First-principles data

Compound, Symmetry, Case, Functional, Remark, Result
GaRbCs2F6, Fm-3m, "O substitutional on F (O_F), site fraction 1/18", r²SCAN, -, substitution energy 4.34 eV
CoZr2Ge(001) slab, P21/m, film 6.9 angstroms in thickness, GGA-PBEsol, -, density of states within about 0.2 eV of the Fermi level 0.984 states/eV per atom
Y3MnAl3SiGe, P-6, -, GGA-PBEsol, -, density 4.922 g/cm³; mean distance to the nearest neighbour 2.710 Å; lattice constant a 6.856 Å; lattice constant c 4.172 Å; mean distance from Ge to its 9 nearest neighbours 2.866 Å; mean distance from Si to its 9 nearest neighbours 2.848 Å
CaCo4As2, P42/mnm, "(100) surface, 14.4 Å film", HSE, "doubtful: the cells may be in different spin or electronic states, so their differences needn't come from the stated change", net magnetic moment 1.06 μB/atom
In4AuRh, -, "(101) thin film, ≈7-Å-thick layer, film plane {111} in the underlying cubic frame, outermost In exchanged for Tl", HISS+SOC, doubtful, density of states within about 0.2 eV of the Fermi level 0.412 states/eV per atom
La2GeI2, R-3m, "Te substitutional on I (Te_I), 12.5% Te-doped", DFT-LDA, "doubtful: the moment doesn't fit the electron count, so bands are partly filled on this k-mesh", calculated gap between filled and empty levels 0.000 eV
CdPb3SSe3(010) slab, Cm, film 4.2 angstroms in thickness, HLE16, -, calculated band gap 2.59 eV
Ga4Ba3Si2, C2/m, -, MS-PBEl, doubtful: it includes the strain energy of another functional's geometry, formation energy -0.46 eV/atom
Mn3VCr3Ru, Pmmm, -, GGA-PBEsol, doubtful, bulk modulus 191 GPa
Na2RbAsO4, I222, -, GGA-PBEsol, -, volume 15.7 Å³/atom
Al3InAs3Sb(11-20) slab, P3m1, film 10.4 angstroms in thickness, GGA-PBEsol, -, electron affinity 4.00 eV
In2B2As3Sb, P1, -, GGA-PBEsol, -, density of states within about 0.4 eV of the Fermi level 0.214 states/eV per atom